Simulation summary

Crystal	Case	Theory	Remark	Result
reaction of SiHCl₃ with HCOOH to form SiCl₃OCHO and H₂ in the gas phase	-	transition-state theory with Eckart tunneling on ωB97M-V//ωB97X-D3(BJ)	this method missed its lab check on rates	log10 of the per-collision reaction probability at 100 °C in the high-pressure limit -18.9; log10 of the per-collision reaction probability at 200 °C in the high-pressure limit -16.0; log10 of the per-collision reaction probability at 300 °C in the high-pressure limit -14.1; log10 of the per-collision reaction probability at 400 °C in the high-pressure limit -12.8
amorphous TiO₂ surface with an OH density of 4.1 nm⁻²	reaction O-H* + HfCl4 → O-HfCl3* + HCl at a full inhibitor layer of aniline (bound by aniline + OH* → C6H6N* + H2O; 2.7 per nm²), 1.46 nm² cell, gas at 10 Pa	transition-state theory on HSE06-D3(BJ)//r²SCAN+rVV10	not checked against measurements; from a constrained structure, not a true saddle; one patch of a glass that a learned potential made; with estimated vibrations	decadic logarithm of the reaction probability per incident molecule at 250 °C 0.0
reaction of Ga(C₂H₅)₃ with N₂H₄ to form Ga(NH₂NH)(C₂H₅)₂ and C₂H₆ in the gas phase	-	transition-state theory with Eckart tunneling on ωB97M-V//ωB97X-D3(BJ)	this method missed its lab check on rates	log10 of the per-collision reaction probability at 100 °C in the high-pressure limit -13.6; log10 of the per-collision reaction probability at 200 °C in the high-pressure limit -12.0; log10 of the per-collision reaction probability at 300 °C in the high-pressure limit -10.8; log10 of the per-collision reaction probability at 400 °C in the high-pressure limit -10.0
the gas-phase reaction Hf(CH3)2Cp2 + cyclo[NHSiH2NHSiH2] → Hf(NHSiH2NHSiH2(cyclo[CHCHCHCHCH]))(CH3)2Cp	second reactant: a molecular model of a silazane ring of two Si; surface modeled: silicon nitride	transition-state theory with Eckart tunneling on ωB97M-V//ωB97X-D3(BJ)	not checked against measurements; another of the model's groups binds in the highest saddle, which may lie too low; a structure keeps a stray imaginary mode; part of the path wasn't followed, so the barrier may be higher	log10 of the per-collision reaction probability at 100 °C in the high-pressure limit -19.8; log10 of the per-collision reaction probability at 200 °C in the high-pressure limit -17.0; log10 of the per-collision reaction probability at 300 °C in the high-pressure limit -15.3; log10 of the per-collision reaction probability at 400 °C in the high-pressure limit -14.0
the gas-phase protolysis BCl3 + CH3OH → BCl2OCH3 + HCl	-	transition-state theory with Eckart tunneling on ωB97M-V//ωB97X-D3(BJ)	this method missed its lab check on rates	log10 of the per-collision reaction probability at 100 °C in the high-pressure limit -7.5; log10 of the per-collision reaction probability at 200 °C in the high-pressure limit -7.0; log10 of the per-collision reaction probability at 300 °C in the high-pressure limit -6.6; log10 of the per-collision reaction probability at 400 °C in the high-pressure limit -6.2
the gas-phase addition WO2Cl2 + H2O → WO(OH)2Cl2	-	transition-state theory with Eckart tunneling on ωB97M-V//ωB97X-D3(BJ)	not checked against measurements; may be far slower at low pressure	log10 of the per-collision reaction probability at 100 °C in the high-pressure limit -10.8; log10 of the per-collision reaction probability at 200 °C in the high-pressure limit -9.6; log10 of the per-collision reaction probability at 300 °C in the high-pressure limit -8.8; log10 of the per-collision reaction probability at 400 °C in the high-pressure limit -8.1
gas-phase ligand exchange NbH3Cp2 + Al(CH3)3 → NbH2(CH3)Cp2 + AlH(CH3)2	-	transition-state theory with Eckart tunneling on ωB97M-V//ωB97X-D3(BJ)	not checked against measurements	log10 of the per-collision reaction probability at 100 °C in the high-pressure limit -22.2; log10 of the per-collision reaction probability at 200 °C in the high-pressure limit -18.8; log10 of the per-collision reaction probability at 300 °C in the high-pressure limit -16.6; log10 of the per-collision reaction probability at 400 °C in the high-pressure limit -15.0
gas-phase reaction RuO4 + Si(NH2)4 → RuO3(NHSi(NH2)3)(OH)	second reactant: a molecular model of an amino group; surface modeled: silicon nitride	transition-state theory with Eckart tunneling on ωB97M-V//ωB97X-D3(BJ)	not checked against measurements; spin-contaminated; part of the path wasn't followed, so the barrier may be higher	log10 of the per-collision reaction probability at 100 °C in the high-pressure limit -21.9; log10 of the per-collision reaction probability at 200 °C in the high-pressure limit -18.3; log10 of the per-collision reaction probability at 300 °C in the high-pressure limit -15.9; log10 of the per-collision reaction probability at 400 °C in the high-pressure limit -14.1
gas-phase silylation ScCp3 + SiH4 → Sc(SiH3)Cp2 + CpH	-	transition-state theory with Eckart tunneling on ωB97M-V//ωB97X-D3(BJ)	not checked against measurements	log10 of the per-collision reaction probability at 100 °C in the high-pressure limit -20.0; log10 of the per-collision reaction probability at 200 °C in the high-pressure limit -16.6; log10 of the per-collision reaction probability at 300 °C in the high-pressure limit -14.4; log10 of the per-collision reaction probability at 400 °C in the high-pressure limit -12.8
model native oxide of Mo: a-MoO₃, 4.1 OH nm⁻²	reaction O-H* + Ru(acac)3 → O-Ru(acac)2* + Hacac (Ru(acac)3 = tris(acetylacetonato)ruthenium), 1.46 nm² cell, gas at 10 Pa	transition-state theory on r²SCAN+rVV10	this method missed its lab check on sticking probabilities; an upper limit; from a constrained structure, not a true saddle; one patch of a glass that a learned potential made; with estimated vibrations	decadic logarithm of the reaction probability per incident molecule at 250 °C -2.9
bare Mo(110)	reaction MoO2Cl2 → MoO2Cl* + Cl* at a full inhibitor layer of benzotriazole (bound by benzotriazole → C6H5N3*; 2.0 per nm²), less one molecule per cell,, 1.54 nm² cell, gas at 10 Pa	transition-state theory on rev-vdW-DF2//r²SCAN+rVV10	not checked against measurements; an upper limit; with estimated vibrations	decadic logarithm of the reaction probability per incident molecule at 400 °C 0.0
gas-phase reaction H2O + cyclo[OSiH2OSiH2] → HOSiH2OSiH2OH	second reactant: a molecular model of a siloxane ring of two Si; surface modeled: silica	transition-state theory with Eckart tunneling on ωB97M-V//ωB97X-D3(BJ)	not checked against measurements	log10 of the per-collision reaction probability at 100 °C in the high-pressure limit -10.3; log10 of the per-collision reaction probability at 200 °C in the high-pressure limit -8.9; log10 of the per-collision reaction probability at 300 °C in the high-pressure limit -8.0; log10 of the per-collision reaction probability at 400 °C in the high-pressure limit -7.4
gas-phase ligand-exchange reaction Ni(CH₂CHCH₂)₂ + Zn(C₂H₅)₂ → Ni(CH₂CHCH₂)(C₂H₅) + Zn(CH₂CHCH₂)(C₂H₅)	-	transition-state theory with Eckart tunneling on ωB97M-V//ωB97X-D3(BJ)	not checked against measurements	log10 of the per-collision reaction probability at 100 °C in the high-pressure limit -11.5; log10 of the per-collision reaction probability at 200 °C in the high-pressure limit -8.9; log10 of the per-collision reaction probability at 300 °C in the high-pressure limit -7.9; log10 of the per-collision reaction probability at 400 °C in the high-pressure limit -7.6
the gas-phase ligand exchange WF6 + SiH2Cl2 → WClF5 + SiH2ClF	-	transition-state theory with Eckart tunneling on ωB97M-V//ωB97X-D3(BJ)	not checked against measurements	log10 of the per-collision reaction probability at 100 °C in the high-pressure limit -22.2; log10 of the per-collision reaction probability at 200 °C in the high-pressure limit -18.6; log10 of the per-collision reaction probability at 300 °C in the high-pressure limit -16.3; log10 of the per-collision reaction probability at 400 °C in the high-pressure limit -14.6
gas-phase ligand-exchange reaction TiF₄ + BCl₃ → TiClF₃ + BCl₂F	-	transition-state theory with Eckart tunneling on ωB97M-V//ωB97X-D3(BJ)	not checked against measurements; part of the path wasn't followed, so the barrier may be higher	log10 of the per-collision reaction probability at 100 °C in the high-pressure limit -6.5; log10 of the per-collision reaction probability at 200 °C in the high-pressure limit -6.0; log10 of the per-collision reaction probability at 300 °C in the high-pressure limit -5.7; log10 of the per-collision reaction probability at 400 °C in the high-pressure limit -5.4
gas-phase reaction CoCp(CO) + C6H5OH → CoH(OC6H5)Cp(CO)	second reactant: a molecular model of a phenolic hydroxyl; surface modeled: an oxidised carbon mask, or a resist	transition-state theory with Eckart tunneling on ωB97M-V//ωB97X-D3(BJ)	not checked against measurements; needs a change of spin, so may be far slower	common logarithm of the limiting high-pressure reaction probability per collision via the singlet route at 100 °C -19.8; common logarithm of the limiting high-pressure reaction probability per collision via the singlet route at 200 °C -17.2; common logarithm of the limiting high-pressure reaction probability per collision via the singlet route at 300 °C -15.5; common logarithm of the limiting high-pressure reaction probability per collision via the singlet route at 400 °C -14.3
amorphous SiO2 with 4.1 OH per nm²	reaction O-H* + Ru(EtCp)(NC4H4) → O-Ru(EtCp)* + pyrrole (Ru(EtCp)(NC4H4) = (ethylcyclopentadienyl)(pyrrolyl)ruthenium) at a full inhibitor layer of bis(dimethylamino)dimethylsilane (bound by SiMe2(NMe2)2 + H* → SiC4H12N* + C2H7N; 2.1 per nm²), 1.45 nm² cell, gas at 10 Pa	transition-state theory on HSE06-D3(BJ)//r²SCAN+rVV10	not checked against measurements; no saddle was found; one patch of a glass that a learned potential made; the products lie above the transition state; the slab has a lower form; with estimated vibrations	decadic logarithm of the reaction probability per incident molecule at 250 °C -12.9
a-WO₃ with 4.1 OH/nm² (W native oxide model)	reaction O-H* + Hf(MeCp)2Me(OMe) → O-Hf(MeCp)2Me* + MeOH (Hf(MeCp)2Me(OMe) = methoxo(methyl)bis(methylcyclopentadienyl)hafnium), 1.46 nm² cell, gas at 10 Pa	transition-state theory on r²SCAN+rVV10	this method missed its lab check on sticking probabilities; an upper limit; no saddle was found; one patch of a glass that a learned potential made	decadic logarithm of the reaction probability per incident molecule at 250 °C 0.0
the gas-phase oxidative addition Ir(Me-amd)(CO)2 + NH3 → IrH(Me-amd)(NH2)(CO)2	Me-amd: N,N'-dimethylacetamidinate	transition-state theory with Eckart tunneling on ωB97M-V//ωB97X-D3(BJ)	this method missed its lab check on rates; may be far slower at low pressure	log10 of the per-collision reaction probability at 100 °C in the high-pressure limit -25.2; log10 of the per-collision reaction probability at 200 °C in the high-pressure limit -21.0; log10 of the per-collision reaction probability at 300 °C in the high-pressure limit -18.1; log10 of the per-collision reaction probability at 400 °C in the high-pressure limit -16.0
gas-phase reaction HF + Si(OSiH3)3 → H + SiF(OSiH3)3	second reactant: a molecular model of an E′ centre, which is a threefold Si with an unpaired electron; surface modeled: silica	transition-state theory with Eckart tunneling on ωB97M-V//ωB97X-D3(BJ)	not checked against measurements	log10 of the per-collision reaction probability at 100 °C in the high-pressure limit -11.7; log10 of the per-collision reaction probability at 200 °C in the high-pressure limit -10.2; log10 of the per-collision reaction probability at 300 °C in the high-pressure limit -9.1; log10 of the per-collision reaction probability at 400 °C in the high-pressure limit -8.4
gas-phase addition of CH₃OH to MoOCl₄ to form Mo(CH₃O)(OH)Cl₄	-	transition-state theory with Eckart tunneling on ωB97M-V//ωB97X-D3(BJ) (ωB97X-V for some structures)	not checked against measurements; may be far slower at low pressure	log10 of the per-collision reaction probability at 100 °C in the high-pressure limit -18.8; log10 of the per-collision reaction probability at 200 °C in the high-pressure limit -16.1; log10 of the per-collision reaction probability at 300 °C in the high-pressure limit -14.2; log10 of the per-collision reaction probability at 400 °C in the high-pressure limit -12.9
gas-phase reaction Hf(CH3O)(MeCp)2(CH3) + cyclo[NHSiH2NHSiH2] → Hf(NHSiH2NHSiH2CH3)(CH3O)(MeCp)2	second reactant: a molecular model of a silazane ring of two Si; surface modeled: silicon nitride	transition-state theory with Eckart tunneling on ωB97M-V//ωB97X-D3(BJ)	not checked against measurements; a structure keeps a stray imaginary mode	log10 of the per-collision reaction probability at 100 °C in the high-pressure limit -16.6; log10 of the per-collision reaction probability at 200 °C in the high-pressure limit -14.7; log10 of the per-collision reaction probability at 300 °C in the high-pressure limit -13.4; log10 of the per-collision reaction probability at 400 °C in the high-pressure limit -12.5
gas-phase ligand-exchange reaction GaF₃ + Si₂H₆ → GaHF₂ + SiH₃SiH₂F	-	transition-state theory with Eckart tunneling on ωB97M-V//ωB97X-D3(BJ)	not checked against measurements; overstated, as the saddle lies below the reactants	log10 of the per-collision reaction probability at 100 °C in the high-pressure limit -5.2; log10 of the per-collision reaction probability at 200 °C in the high-pressure limit -5.1; log10 of the per-collision reaction probability at 300 °C in the high-pressure limit -5.0; log10 of the per-collision reaction probability at 400 °C in the high-pressure limit -4.9
gas-phase ligand-exchange reaction Ti(CH₃)Cl₃ + BH₃ → TiHCl₃ + BH₂CH₃	-	transition-state theory with Eckart tunneling on ωB97M-V//ωB97X-D3(BJ)	not checked against measurements; part of the path wasn't followed, so the barrier may be higher; overstated, as the saddle lies below the reactants; the pair may be trapped as a complex	log10 of the per-collision reaction probability at 100 °C in the high-pressure limit -4.6; log10 of the per-collision reaction probability at 200 °C in the high-pressure limit -4.3; log10 of the per-collision reaction probability at 300 °C in the high-pressure limit -4.2; log10 of the per-collision reaction probability at 400 °C in the high-pressure limit -4.0